DFT results

- Pb2Sn2TeSSe2 (space group P4/mmm), biaxial ε∥ = +1.5%, (100) plane: PBEsol energy relative to the unstrained cell 3.651 meV/atom, mean in-plane stress, positive in tension 1.340 GPa
- WMo2S6 (space group Cm), -1.5% uniaxial strain along [010]: GFN1-xTB (tight binding) energy relative to the unstrained cell 1.982 meV/atom, uniaxial stress, positive in tension -2.502 GPa
- rutile (TiO2), uniaxially strained by +1.2% along [001]: Buckingham (force field) energy relative to the unstrained cell 1.641 meV/atom, uniaxial stress, positive in tension 4.306 GPa
- Ni2Cu3 (space group C2/m), biaxial ε∥ = +0.75%, (100) plane: PBEsol energy relative to the unstrained cell 1.038 meV/atom, mean in-plane stress, positive in tension 2.266 GPa
- Ca3PSb (space group Pmm2), biaxial ε∥ = -1.5%, (010) plane: PBE energy relative to the unstrained cell 2.624 meV/atom, mean in-plane stress, positive in tension -0.768 GPa
- coesite (SiO2), +2.25% biaxial strain in (001), no Poisson relaxation: r2SCAN (remark: doubtful) energy relative to the unstrained cell 8.372 meV/atom
- Na3VO4 (space group I-42m), +2.4% biaxial strain in the (001) plane: PBEsol energy relative to the unstrained cell 2.341 meV/atom, mean in-plane stress, positive in tension 1.086 GPa
- ordered In0.75Ga0.25Se (space group P3m1), uniaxially strained by -1% along [1-100]: MACE-MPA-0+D3(BJ) (machine-learned potential) energy relative to the unstrained cell 0.540 meV/atom, uniaxial stress, positive in tension -0.599 GPa